| crystal | space group | case | method | effective mass of electrons [m₀] |
|---|---|---|---|---|
| tetragonal BaCdAsF | P4/nmm | uniaxial strain ∥ [001]: +3%, transverse dimensions constant | LDA | 0.24 |